First-principles data

WCdBa2O6 (I4/m, tetragonal), pressure: 2 GPa by N12-SX → theoretical band gap 4.81 eV
Mo5Sc (C2/m, monoclinic), biaxially strained by -0.75% in the (001) plane by DFT-r2SCAN → theoretical band gap 0.00 eV